First-principles data

Calculations on Hf2Ti2CN3 [Pmmm] with PET-OMAD-S (machine-learned potential) yield a bulk modulus of 264 GPa.
With r²SCAN, we obtain for tetragonal Bi2O2Te [No. 139] a bulk modulus of 80 GPa.
With MACE-MPA-0 (machine-learned potential), we obtain for rhombohedral In4P4SeZn [No. 160] a bulk modulus of 64 GPa.
With PBEsol, we obtain for orthorhombic Hf2O8SnTi [No. 35] a bulk modulus of 215 GPa.
With PET-MAD-S 1.6 (machine-learned potential), we obtain for monoclinic AgAsCl6K [No. 5] a bulk modulus of 12 GPa.
Calculations on orthorhombic AlTi [No. 51] with PBEsol yield a bulk modulus of 120 GPa. Experimentally, AlTi (γ, P4/mmm) has a bulk modulus of 111 GPa.
With PBEsol, we obtain for tetragonal Cu2Ta3 [No. 139] a bulk modulus of 198 GPa.
With PET-MAD-S 1.6 (machine-learned potential), we obtain for orthorhombic Pt3Ta5 [No. 65] a bulk modulus of 206 GPa.